First-principles data

Crystal; Case; Theory; Remark; QCC C_Q for Zn-67 [MHz]
glassy InGaZnO4; "Zn atom (bonded to 6 O; to 4 O without the defect; 2.45 Å from the defect) at interstitial H (charge +1; as a hydroxyl; nearest metals Zn at 2.5 Å, Zn at 2.5 Å, In at 2.6 Å, In at 2.8 Å and In at 3.1 Å)"; HSE06 on r²SCAN geometries; "such values missed their lab check; a learned potential made the glass; includes a lasting rearrangement of the glass"; -21.3